[LDA (VWN)] ScZrRuPt in F-43m, +2% biaxial strain in the (001) plane: DOS within ~0.2 eV of E_F = 0.646 states/eV per atom, average band velocity magnitude at E_F = 4.779 10⁵ m/s
[LDA (VWN)] Y2AuO2 in I4/mmm: DOS within ~0.2 eV of E_F = 0.198 states/eV per atom
[r2SCAN+SOC] TiRh2In in Fm-3m: DOS within ~0.2 eV of E_F = 0.848 states/eV per atom, average band velocity magnitude at E_F = 2.667 10⁵ m/s
[HSE12s] CaPt6B2 in P6/mmm: DOS within ~0.2 eV of E_F = 0.224 states/eV per atom
[r2SCAN meta-GGA] BaLaZn4 in P6/mmm: DOS within ~0.2 eV of E_F = 0.845 states/eV per atom, ħω_p (directional average) = 3.712 eV, in-plane Drude plasma frequency = 4.366 eV, intraband plasma frequency ω_p (E ∥ c) = 1.794 eV, orientationally averaged ρλ figure of merit = 14.73 10⁻¹⁶ Ω m², (ρλ)_ab = 11.33 10⁻¹⁶ Ω m²
[HSEsol+SOC] LaZrNi2Ge2 in P-3m1: DOS within ~0.2 eV of E_F = 0.346 states/eV per atom
[r2SCAN meta-GGA] SrCaPt3Zn in R3m, +1.5% uniaxial strain along [1-100]: DOS within ~0.2 eV of E_F = 0.279 states/eV per atom, strain-induced change in total energy = 2.065 meV/atom, longitudinal stress in uniaxial tension (+) or compression (−) = 2.280 GPa
[MS1] BaIn2Ga2 in I4/mmm, at 6 GPa: DOS within ~0.2 eV of E_F = 0.203 states/eV per atom